Simulation summary

interstitial C at the (101)[010] symmetric tilt grain boundary in θ-CuAl2, 1.08 solute atoms per nm² by DFT-r2SCAN (remark: not checked against measurements; a lower structure of the clean boundary exists) → minimum E_seg with respect to an equivalent bulk CuAl2 site (negative if bound) -0.64 eV